First-principles data

crystal & space group & method & remark & ΔH_mix relative to Mg₂Ge₃O₈ (C2/m) and Mg₂Sn₃O₈ (C2/m) [meV/atom] \\
\hline
Mg₂Sn₂GeO₈ & C2, monoclinic & MS2 & doubtful: it includes the strain energy of another functional's geometry & 16.16 \\